TiTaRu2 (space group P4/mmm), (110) surface, 4.3 Å film; r2SCAN meta-GGA (remark: doubtful: it includes the strain energy of another functional's geometry); surface energy: 2.35 J/m²
TiHfO4 (space group Pmc21), (110) surface plane, 7.1 Å thin film; DFT (PBEsol); surface energy: 0.48 J/m²